DFT results

HfNF3 adsorbed on Hf/N-terminated HfN(100) was studied in rev-vdW-DF2 (remark: this method missed its lab check), where its ΔE<sub>form</sub> (ref. Hf(s), HF(g), NH<sub>3</sub>(g), H<sub>2</sub>(g)) equals -8.26 eV.
The reaction Si-N + H2 → Si-H + H-N of one molecule with one Si-N bond in a-SiCN:H with 21 at.% H (modeled as Si<sub>46</sub>N<sub>32</sub>C<sub>26</sub>H<sub>28</sub>) (at one 1.84 Å bond picked for a low product, with the attacked Si bonded to 1 N and 3 C, and the leaving N to 3 Si at angles of 84° and 132° to the bond, in the product) was studied in r2SCAN+rVV10 (remark: the glass is a bond-switching model), where its internuclear distance r between the attacked silicon and the leaving nitrogen equals 2.96 Å, its Si–H attack distance (target atom to the attacking atom of the molecule) equals 1.47 Å, its distance between the attacking H of the molecule and the transferred H equals 2.07 Å and its d(N_leaving–H_transferred) equals 1.01 Å.
The reaction Zn(C2H5)2(g) → ZnC2H5* + C2H5* (dissociative adsorption; ZnC2H5 goes to the Al adatom and C2H5 to the Al rest atom) at an adatom and the nearest rest atom (bare Al and bare Al) on clean AlN(0001)-2×2 with Al adatoms (1.00 nm² cell) was studied in RPBE//r2SCAN+rVV10 (remark: not checked against measurements), where its adsorption energy E<sub>ads</sub> of the reactant (negative = exothermic) equals 0.35 eV and its E(product) − E(separated reactants) equals -0.96 eV.
an adatom of H on free-standing monolayer TiS3 was studied in r2SCAN+rVV10 (remark: depends on the cell's size; a carrier spreads over the cell; the same atoms are lower as another defect; not checked against measurements), where its zero-charge defect formation energy, H<sub>2</sub> gas reservoir equals 0.78 eV.
Within DD-RSH-CAM, C<sub>S</sub> in Zn<sub>4</sub>SeS<sub>3</sub> in P-43m (chemically ordered alloy) is found to have a d<sub>min</sub>(C–S), q = +4 of 1.68 Å, a displacement of C from the lattice site in charge state +4 of 2.48 Å, a d<sub>min</sub>(C–S), q = +3 of 1.76 Å, a displacement of C from the lattice site in charge state +3 of 2.31 Å, a d<sub>min</sub>(C–S), q = +2 of 1.69 Å and a displacement of C from the lattice site in charge state +2 of 1.24 Å.
H_i point defect near the interface of a-HfO<sub>2</sub> on a-Al<sub>2</sub>O<sub>3</sub> (z = 5.8 Å into a-HfO<sub>2</sub> (z = 0 at interface 1), nearest bonded atoms 1 O at q = +1 and 3 Hf at q = -1) was studied in HSE06 (remark: one site in one model; its depth differs with its charge; this method missed its lab check; includes rebonding), where its offset ΔQ of the potential energy minima in the configuration coordinate diagram, +1/-1 equals 9.8 amu^½ Å.
Within rev-vdW-DF2, the reaction Mo((CH3)3CN)2(N(CH3)2)2(g) + 2 SiH2I2(g) → MoSi2(s) + 2 CH3C(CH2)CH3(g) + 2 CH3NCH2(g) + 4 H2(g) + 2 I2(g) + N2(g) (remark: this method missed its lab check, putting depositions too far uphill) is found to have a reaction energy (electronic) of 4.86 eV, a free energy of reaction, ΔG<sub>r</sub>, at 200 °C and a partial pressure of 1 bar for each gas of -1.08 eV, a free energy of reaction, ΔG<sub>r</sub>, at 300 °C and a partial pressure of 1 bar for each gas of -2.14 eV and a free energy of reaction, ΔG<sub>r</sub>, at 400 °C and a partial pressure of 1 bar for each gas of -3.20 eV.
Within RPBE//r2SCAN+rVV10, the reaction Fe* + 3 F* + 2 Hacac(g) → Fe vacancy + FeF(acac)2(g) + 2 HF(g) at a top Fe atom (originally bonded to 5 F) on (01-12) FeF<sub>3</sub> at the fivefold site (periodic surface cell, 1.33 nm² in area) (remark: r2SCAN+rVV10 missed its lab check on which materials etch) is found to have an overall reaction energy per atom removed of 1.96 eV.
Within r2SCAN, interstitial Rh in amorphous Y<sub>2</sub>Si<sub>2</sub>O<sub>7</sub> (in charge state +3, E<sub>F</sub> = (E<sub>VBM</sub> + E<sub>CBM</sub>)/2, averaged over the most favourable site per cell) (remark: not checked against measurements; a learned potential made the glass) is found to have a solution energy referenced to bulk Rh of 4.52 eV and a solution energy relative to an isolated Rh atom of -0.89 eV.
The Vac<sub>Ga</sub>-Ge<sub>Ga</sub> complex in α-gallium mononitride (total magnetization (μB): 2 for q = 0, 1 for q = -1) was studied in HISS (remark: this method missed its lab check), where its (−1/0) charge transition level above the VBM equals 1.89 eV and its (−1/0) charge transition level below the CBM equals 2.17 eV.
boundary diffusion of O along the commensurate (coincidence) Ir(111)/3C-SiC(111) interface, Si termination (surface cell ratio 4:3, misorientation 30°, ε1 = 1.9% and ε2 = 1.9% in SiC) was studied in RPBE (remark: the same calculation in r2SCAN missed its lab check; an idealized interface), where its E<sub>m</sub> of interstitial O along [-101] equals 1.82 eV and its E<sub>m</sub> of interstitial O along [1-21] equals 1.82 eV.
Within r2SCAN, Ni at the Σ7 (321)[-111] symmetric tilt grain boundary in fcc Cu (substituting for Cu, 4.18 solute atoms per nm²) (remark: the solute's site lies off the boundary plane) is found to have a smallest distance between an nickel atom and any copper atom of 2.47 Å, a Bader charge q<sub>B</sub> of the Ni impurity of -0.09 e and an increase in normal expansion over the pure, solute-free grain boundary of -0.05 Å.
a CuInP2S6-type monolayer of CuInP2Se6 (at -2% biaxial strain, relaxed from a polar start, dipole pointing up) was studied in PBEsol with spin-orbit coupling (remark: not checked against measurements; another form is lower than the polar one), where its VBM at Γ relative to the vacuum level above equals -5.101 eV and its conduction band edge at Γ with respect to the vacuum level above the slab equals -4.134 eV.
Within PBEsol on HSE06 geometries, Li on Zn's site next to Li on Zn's site in wurtzite ZnO in P63mc (charge -1, spin 1/2, about C1 symmetry, nucleus: Zn with 4 O at 1.94 to 1.99 Å, 1.99 Å from the atom with the most spin) (remark: the isotropic part lacks core polarization) is found to have an isotropic part of the zinc-67 hyperfine coupling of -15.8 MHz and an axial hyperfine parameter b(⁶⁷Zn) (where A∥ = a + 2b) of 2.91 MHz.
Within HSE06 on r2SCAN+rVV10 geometries, a freestanding (001)-oriented Hf<sub>0.5</sub>Zr<sub>0.5</sub>O<sub>2</sub> thin film 4 cation layers thick, cut from the ferroelectric orthorhombic Pca2_1 phase (P ∥ c, alt. Hf/Zr planes, 1×2 cell, 1 O²⁻ per 53 Å² relocated from (−) face to (+) face) (remark: not checked against measurements; it may have no barrier to the lower form; only metastable) is found to have a vacuum level offset ΔE<sub>vac</sub> (positive polar face minus negative polar face) of -0.25 eV.
Within LC-ωPBE-D3(BJ)/SMD//B3LYP-D4, the aqueous cleavage of the Si-O bond of Si(OSiH3)(OH)2-OSiH3 (a cluster model of SiO2) by water (4 further explicit waters, in pure water, associative path) (remark: this method missed its lab check; in ωB97M-V/SMD it lies below a neighboring minimum, so is no barrier from that side) is found to have a ΔG(separated reactants → H-transfer TS3) at 25 °C of 74.5 kJ mol⁻¹.
Within r2SCAN on HSE06 geometries, the Hf<sub>Ge</sub>-F<sub>O</sub> complex in α-quartz germanium(IV) oxide (charge 0, spin 1/2, about C1 symmetry, nucleus: O with 2 Ge at 1.74 to 1.77 Å, 1.77 Å from the atom with the most spin, the lower in isotropic coupling's size of 2 such) (remark: this charge is never the stable one) is found to have a quadrupolar coupling constant χ of oxygen-17 of -7.51 MHz and a spin density integrated over the atom's Voronoi cell of 0.066 electrons.
Within ωB97M-V/C-PCM//B3LYP-D4, Si(NH<sub>2</sub>)(OH)<sub>2</sub>-NHSiH<sub>3</sub> + HO<sub>2</sub>⁻ (O-O intact) in aqueous solution, Si-N bond cleavage (silicon nitride cluster model) (explicit solvation by 3 further H2O, 1 mol dm⁻³ etchant, by an associative mechanism) (remark: this method missed its lab check) is found to have a product-complex free energy at 25 °C, referenced to the free reactants of -27.0 kJ mol⁻¹.
Within HSE06 ΔSCF on r2SCAN+rVV10 geometries, a C atom (in C2H5Zn; bonded to 2 H, C and Zn) of reacted ZnEt2 (split into C2H5ClZn (with Cl from the slab, on Cl) and C2H5 (on Ge)) on Cl-terminated Si<sub>0.5</sub>Ge<sub>0.5</sub>(100)-(2×1) (one Cl per dimer atom) (surface concentration Γ = 0.82 nm⁻²) (remark: not checked against measurements; one random arrangement of the alloy; other products may be lower) is found to have a ΔBE(C 1s) relative to C bonded to 2 H, C and Zn in gaseous ZnEt2 of -0.21 eV.
Within HSE06 (relaxed in HSE06), H interstitial in amorphous Al-Sn-Zn-O (Al:Sn:Zn = 1:2:4) (remark: a learned potential made the glass; not checked against measurements; a larger cell would probably lower r2SCAN's barrier at some sites) is found to have an inter-site standard deviation of the lowest single-step barrier, metal-bound H to hydroxyl, charge -1 of 0.36 eV.
Within DD-PBE0 on HSE06 geometries, La on Hf's site next to W on Hf's site in monoclinic HfO2 in P21/c (charge -1, spin 1, about C1 symmetry, nucleus: Hf with 7 O at 2.04 to 2.24 Å, 3.49 Å from the atom with the most spin) (remark: hardly checked against measurements for such a metal; the isotropic part lacks core polarization) is found to have a ¹⁷⁷Hf isotropic hyperfine parameter a<sub>iso</sub> of 4.90 MHz and a ¹⁷⁷Hf anisotropic hyperfine parameter b (A∥ = a + 2b) of 0.23 MHz.
the reaction CHCCCHCCHO* + O* → CHCCCHCCO* + OH* on Ir(100) was studied in optB88-vdW//rev-vdW-DF2 (remark: the same calculation in rev-vdW-DF2 missed its lab check; close to its periodic image, so may depend on the cell's size), where its activation energy relative to the separately adsorbed reactants equals 1.59 eV.
Within r2SCAN+rVV10, Fe single atom on defective free-standing 1H-MoSe<sub>2</sub> monolayer with a seven-atom vacancy (1 Mo + its 6 Se neighbours) (transition state for permeation through the layer) is found to have a vertical distance from the sheet midplane of 0.08 Å, an atoms-in-molecules (AIM) charge on Fe of 0.43 e, a Hirshfeld moment on Fe of 3.37 Bohr magnetons, a total spin moment M<sub>tot</sub> of 4 Bohr magnetons, a shortest Fe–Se distance d<sub>min</sub> of 2.43 Å and a shortest Fe–Mo distance d<sub>min</sub> of 2.76 Å.
the gas-phase dissociative ionization e⁻ + Zr(NMe2)3(O2CH) → Zr(NMe2)2(O2CH) + NMe2⁺ (rearranged) + 2 e⁻ was studied in PBE0-D3(BJ)//ωB97X-D3(BJ) (remark: not checked against measurements), where its thermodynamic energy threshold E<sub>thr</sub> at 0 K equals 9.52 eV.